Simulation summary

[RPBE//rev-vdW-DF2] MoF6* → MoF5* + F* on Si-terminated tetragonal MoSi2(112) with 14.5 F/nm² preadsorbed, simulation cell of 1.24 nm² in the surface plane (remark: the surface itself rearranges; the layer rearranges into a lower form than its reference; it may split as it lands; the layer has a lower arrangement that the search missed; counts from the reactant's rearranged layer; the top may be too high, as its layer is in a higher form than the reactant's; may include a further rebuilding of the surface; no saddle was found on the path; the reactant is unbound in this method, so this means little): energy of the highest point on the proposed path relative to the adsorbed reactant = 0.33 eV
[r2SCAN meta-GGA] Re at the fcc Cu Σ5 (310)[001] symmetric tilt GB, solute swapped for a Cu atom 3.3 Å from the plane of the boundary, one per 0.81 nm² of boundary area (remark: this method missed its lab check): energy change on moving the solute from a substitutional site in bulk Cu to the segregation site = -0.16 eV
[ωB97M-V//ωB97X-D3(BJ)] appearance of H⁺ from gaseous MgH(NiPr2) under electron impact (co-products: Mg(NiPr2) + 2 e⁻) (remark: not checked against measurements): thermodynamic threshold energy at 0 K = 16.61 eV
[LAK on r²SCAN geometries] indium gallium oxide (amorphous, 1 In per 5 Ga), Ga atom (bonded to 5 O at 1.88 to 2.08 Å), sample 7, generated by quenching, no defect introduced (remark: such values missed their lab check; a learned potential made the glass): ⁷¹Ga C_Q = -9.0 MHz
[r²SCAN+rVV10] single Zn adatom on one-layer WS2: adatom–S bond length (shortest) at the most stable site = 3.39 Å, height above the topmost atom of the clean surface at the most stable adsorption site = 2.86 Å, atoms-in-molecules (AIM) charge at the lowest-energy site = 0.06 e, adatom local spin magnetic moment, magnitude, by Hirshfeld analysis at the energetically most favorable site = 0.00 μ_B
[r2SCAN meta-GGA] amorphous oxide with a metal composition of In:Ga:Zn = 2:1:1, O atom (bonded to 2 In, 1 Ga and 1 Zn; 3.30 Å from the defect) at an O vacancy holding two H (charge 0; as two H on metals; the missing O was bonded to 1 In, 2 Ga and 1 Zn; nearest metals Ga at 1.7 Å, Zn at 1.8 Å, In at 2.2 Å, Ga at 3.1 Å and In at 3.7 Å) (remark: such values missed their lab check; a learned potential made the glass): C_Q(¹⁷O) = 2.27 MHz, quadrupolar asymmetry parameter η_Q = 0.55
[LAK on r²SCAN geometries] indium zinc oxide (amorphous, 1 In per 2 Zn), Zn atom (bonded to 4 O; 3.59 Å from the defect) at interstitial H (charge -1; as a hydroxyl; nearest metals Zn at 2.3 Å, Zn at 2.4 Å, In at 2.8 Å, Zn at 3.0 Å and In at 3.0 Å) (remark: such values missed their lab check; a learned potential made the glass; it may ionize in a larger cell; metals trap two of the electrons, and in HSE06 such forms are almost never as stable as charge +1): ⁶⁷Zn C_Q = 8.5 MHz
[HSE06 hybrid DFT] α-GaN, iron substitutional on gallium paired with a beryllium interstitial (Fe_Ga–Be_i), most stable configuration of each charge state (remark: not checked against measurements): ΔE_f (q = 0) at a hydrostatic volume change ΔV/V_0 = -1.5% = 197 meV, ΔE_f (q = 0) at a hydrostatic volume change ΔV/V_0 = +1.5% = -194 meV, E_form(ε_biax = -2%) − E_form(ε_biax = 0), (001) plane, q = 0 = 400 meV, E_form(ε_biax = +2%) − E_form(ε_biax = 0), (001) plane, q = 0 = -447 meV, ΔE_form (-1% strain, uniaxial stress ∥ [100], q = 0, most stable orientation) = 71 meV, ΔE_form (+1% strain, uniaxial stress ∥ [100], q = 0, most stable orientation) = -78 meV
[r²SCAN+rVV10 with HSE06 band edges] rhombohedral Bi2Se3 (space group R-3m), Si on Bi's site, with the pure elements as reservoirs (remark: not checked against measurements): formation energy for E_F in the middle of the band gap = 0.65 eV, favoured charge state with the Fermi energy at the middle of the band gap = 1 e
[r²SCAN+rVV10] bare (111)-oriented Ir, band of the bend of CH bonded to two C and Ir (mixed with the C-C stretch of CH bonded to two C and Ir; skeletal bend at CH bonded to two C and Ir; the 5th highest in wavenumber of 6 such; one mode per cell) at the reacting site after the step Pt(MeCp)Me3 → Pt(MeCp)Me2* + Me*, lateral cell size 1.0 nm² (remark: such values missed their lab check in r2SCAN+rVV10; other bonds also changed, which the equation doesn't show; the product may have lower forms): harmonic vibrational frequency = 698 cm^-1
[binary-encounter-Bethe (BEB) theory on Hartree-Fock orbitals with an ωB97M-V threshold] gaseous SnH2(OH)2, name: dihydridodihydroxotin (remark: not checked against measurements): total EI cross section (12 eV) = 0.0638 Å²
[r²SCAN+rVV10] wurtzite-type Al0.67Sc0.33N(0001) capacitor with Ti-terminated TiN(111) electrodes at zero bias, 8 cation planes thick, ordered alloy with zigzag chains of the rarer cation, rock-salt TiN strained to fit the film, abrupt single-domain model, polarized from bottom to top, with one added H atom in the layer of cation plane 6 from the bottom, one per 55 Å², neutral cell, planes counted from the interface that the polarization points away from (remark: not checked against measurements; the electrode is strained by up to 5.6%): band shift ΔE in cation layer 7 (defective minus pristine, Fermi levels aligned) = -0.49 eV, band shift ΔE in cation layer 8 (defective minus pristine, Fermi levels aligned) = -0.24 eV